| crystal | space group | case | functional | magnetic moment [μB per atom] |
|---|---|---|---|---|
| Fe6Ga2N | P4/mmm | +0.8% biaxial strain parallel to (001) | HSE | 1.74 |